Crystal; Symmetry; Theory; Result; experiment
ZnS; P3m1; PBEsol+D3(BJ); "calculated widest band gap in the vicinity of the Fermi level 2.355 eV; calculated highest occupied to lowest unoccupied eigenvalue gap 2.355 eV"; ZnS (sphalerite, F-43m): band gap 3.54 eV (298 K)
orthorhombic InAg2Sr5; Fmmm; r²SCAN+SOC; density of electronic states g(E) within roughly 0.4 eV on either side of the Fermi level 0.730 states/eV per atom; -